DFT results

K2TaNbO6 (P4/mmm) by r2SCAN+D3(BJ)-ATM (remark: doubtful) -> mean electron mass 0.43 m_e
SnRuSe$_4$ (Cmmm) by PBEsol -> density of states within about 0.4 eV of the Fermi level 0.868 states/eV per atom